First-principles data

Task: estimate the r2SCAN result for Cs3Rb2OsO6 in C2/m.
Answer: mean Bader basin volume (Cs) 32.4 Å³, mean Bader basin volume (Rb) 24.5 Å³, mean Bader basin volume (Os) 9.8 Å³ and mean Bader basin volume (O) 15.1 Å³